DFT results

Q: What does r²SCAN with a full core hole give for an O atom (neighbours Zn at 1.94 Å (which has 4 O), Zn at 2.04 Å (4 O), In at 2.16 Å (5 O), In at 2.17 Å (6 O); 3.98 Å from the defect) at an O vacancy (charge 0; the missing O was bonded to 1 In, 1 Ga and 1 Zn; nearest metals Zn at 1.6 Å, Ga at 1.9 Å, In at 1.9 Å, Ga at 2.6 Å and Ga at 3.0 Å) in InGaZnO$_{4}$ with an amorphous structure (remark: such values missed their lab check; a learned potential made the glass)?
A: The ΔE$_{onset}$ (O K-edge XAS, relative to the same atom without the defect) is 0.13 eV and the E$_{centroid}$(with defect) − E$_{centroid}$(without defect) for the same atom's O K-edge absorption is 0.08 eV.